Calculated properties

Q: What does WC+SOC give for Ba-site Cs (Cs_Ba) in IrBa₂O₄ (No. 139) (25% Cs substitution)?
A: The density of states within about 0.4 eV of the Fermi energy is 0.512 states/eV per atom.

Q: What does DFT (PBEsol) give for Ru-site Se (Se_Ru) in modified-fluorite ruthenium dioxide (12.5% Se substitution)?
A: The density of states within about 0.4 eV of the Fermi energy is 0.539 states/eV per atom.

Task: estimate the DFT (PBEsol) result for a neutral Te-on-Sc antisite defect (Te_Sc) in ScTeS (No. 63) (36-atom host supercell).
Answer: density of states within about 0.4 eV of the Fermi energy 0.296 states/eV per atom

Q: What does HSEsol give for Pd₄PtFe₅ (No. 123)?
A: The density of states within about 0.4 eV of the Fermi energy is 0.435 states/eV per atom, the spin polarization near EF is -56.31 % and the highest spin magnetic moment among all atomic sites is 3.492 Bohr magnetons.

Q: What does DFT (PBEsol) give for Mg-site Ca (Ca_Mg) in InAuMg₂ (No. 123) (sublattice concentration 1/16)?
A: The density of states within about 0.4 eV of the Fermi energy is 0.354 states/eV per atom.

Task: estimate the r2SCAN meta-GGA result for GaCu₃Au₄ (No. 69).
Answer: density of states within about 0.4 eV of the Fermi energy 0.286 states/eV per atom

Q: What does HSEsol give for the neutral Y vacancy (V_Y) (14-fold site) in Ru₄NbY₃ (No. 123) (32-atom host supercell)?
A: The density of states within about 0.4 eV of the Fermi energy is 0.416 states/eV per atom.

Task: estimate the optB88-vdW result for Zn₃Ca₂ (No. 71).
Answer: density of states within about 0.4 eV of the Fermi energy 0.599 states/eV per atom